First-principles data

We ran rev-vdW-DF2 on r2SCAN+rVV10 geometries on the reaction Si-N + HCl → Si-Cl + H-N of one molecule with one Si-N bond in silicon-rich hydrogenated amorphous silicon nitride (SiN:H) with 13% H (modelled as Si52N56H16) (lowest found in a search over such bonds) (remark: barely checked against measurements; the glass is a bond-switching model; probably about 0.2 eV too low, to judge by coupled cluster on molecules; the attacked bond doesn't fully break) and found that its ETS (vs. free gas + empty glass) is -0.25 eV.
We ran rev-vdW-DF2 on r2SCAN+rVV10 geometries on the reaction Ga-O + NH3 → Ga-NH2 + H-O of one molecule with one Ga-O bond in amorphous-phase InGaZnO4 (for a representative 1.84 Å bond between the Ga under attack (bound to 4 O) and the leaving-group O (bound to 2 Ga and 1 Zn, at 115° and 122° to the bond)) (remark: barely checked against measurements; a learned potential made the glass; other bonds change too; probably about 0.2 eV too low, to judge by coupled cluster on molecules; the search is unsure in glasses with a metal; the attacked bond doesn't fully break; includes a lasting rearrangement of the glass) and found that its ETS (vs. free gas + empty glass) is 2.31 eV.
We ran r2SCAN+rVV10 on the reaction As-As + HCl → As-Cl + H-As of one molecule with one As-As bond in amorphous-phase As2Se3 (at one typical 2.5 Å bond, attacked As bonded to 2 Se and 1 As, leaving As bonded to 2 Se and 1 As at 89° and 101° to the bond) (remark: barely checked against measurements; a learned potential made the glass; probably about 0.2 eV too low, to judge by coupled cluster on molecules; the highest of 2 saddles) and found that its ETS (vs. free gas + empty glass) is 1.07 eV and its activation energy relative to the molecule's lowest-energy state next to the bond is 0.87 eV.
We ran r2SCAN on r2SCAN+rVV10 geometries on the reaction Ti-O + CH3OH → Ti-OCH3 + H-O of one molecule with one Ti-O bond in amorphous TiO2 (at one 1.96 Å bond picked as typical, with the attacked Ti bonded to 6 O, and the leaving O to 3 Ti at angles of 99° and 102° to the bond) (remark: barely checked against measurements; a learned potential made the glass; other bonds change too; probably about 0.2 eV too low, to judge by coupled cluster on molecules; the search is unsure in glasses with a metal; the attacked bond doesn't fully break) and found that its ETS (vs. free gas + empty glass) is 4.30 eV.
We ran PBE0-D3(BJ) on r2SCAN+rVV10 geometries on the reaction Zn-O + HF → Zn-F + H-O of one molecule with one Zn-O bond in amorphous-phase Zn2SiO4 (one typical site with d(Zn–O) = 1.95 Å, CN(attacked Zn) = 4 O, CN(leaving O) = 1 Si + 2 Zn, angles at O = 109° and 135° to this bond) (remark: barely checked against measurements; a learned potential made the glass; other bonds change too; probably about 0.2 eV too low, to judge by coupled cluster on molecules; the search is unsure in glasses with a metal; the attacked bond doesn't fully break; a higher saddle may lie on the way) and found that its ETS (vs. free gas + empty glass) is 0.85 eV.
We ran r2SCAN on r2SCAN+rVV10 geometries on the reaction Si-C + H2 → Si-H + H-C of one molecule with one Si-C bond in hydrogenated amorphous silicon carbonitride (SiCN:H) with 21% H (modelled as Si46N32C26H28) (at one 2.03 Å bond picked for a low transition state, with the attacked Si bonded to 2 N and 2 C, and the leaving C to 4 Si at angles of 112°, 121° and 131° to the bond) (remark: barely checked against measurements; the glass is a bond-switching model; other bonds change too; this glass's gap and easiest reactions may be those of defects; probably about 0.2 eV too low, to judge by coupled cluster on molecules) and found that its ETS (vs. free gas + empty glass) is 1.47 eV and its activation energy relative to the molecule's lowest-energy state next to the bond is 1.30 eV.
When the reaction O-H* + WF6 → O-WF5* + HF (first ligand exchange) on β-Si3N4(0001) with 6.0 OH and 6.0 NH per nm² (1.50 nm² cell) is calculated with HSE06-D3(BJ)//r2SCAN+rVV10 with a ωB97M-V cluster correction (remark: r2SCAN+rVV10 missed its lab check on barriers; a lower path may exist), the ΔETS (vs. separated reactants) is 0.62 eV and the activation barrier for the reverse reaction, starting from the adsorbed products is 0.93 eV.
We ran r2SCAN+rVV10 on the reaction Si-C + HBr → Si-Br + H-C of one molecule with one Si-C bond in a-SiOCN containing 11 at.% H (Si40O40N18C10H14 cell) (scission of a representative 1.84 Å bond, with 1 O and 3 C around the attacked silicon and 2 H and 2 Si around the leaving carbon, whose other bonds lie 105°, 109° and 114° from it) (remark: barely checked against measurements; the glass is a bond-switching model; probably about 0.2 eV too low, to judge by coupled cluster on molecules; the highest of 2 saddles; a higher saddle may lie on the way) and found that its ETS (vs. free gas + empty glass) is 2.42 eV and its activation energy relative to the molecule's lowest-energy state next to the bond is 3.02 eV.
When the reaction Ge-Ge + HCl → Ge-Cl + H-Ge of one molecule with one Ge-Ge bond in amorphous-phase GeSe (mean value for 3 representative bonds) is calculated with r2SCAN on r2SCAN+rVV10 geometries (remark: barely checked against measurements; a learned potential made the glass; probably about 0.2 eV too low, to judge by coupled cluster on molecules; many such bonds gave no path; at some sites a higher saddle may lie on the way), the ETS (vs. free gas + empty glass) is 2.00 eV and the activation energy relative to the molecule's lowest-energy state next to the bond is 1.48 eV.